Calculated properties

## trigonal BiSeBr [P3m1, no. 156]
sX-LDA results
electron effective mass m*: 0.32 m_e

## CaLaCuSSe2 [Cmcm], Sc substituting for Ca, 1 in 6
hybrid DFT (HSE06) results
substitution energy E<sub>sub</sub>: 1.73 eV

## vacancy-ordered double perovskite Rb<sub>2</sub>PdBr<sub>6</sub>(110) slab, 14.6 Å thin film
r²SCAN+D3(BJ)-ATM results
CBM depth below vacuum: 5.96 eV

## tetragonal La<sub>14</sub>InSn [P4/mmm, no. 123], neutral V<sub>La</sub> (site 4 of 5), 32-atom supercell, referenced to the pure elements
r²SCAN+SOC results
remark: doubtful: it includes the strain energy of another functional's geometry
ΔE<sub>f</sub>: 1.51 eV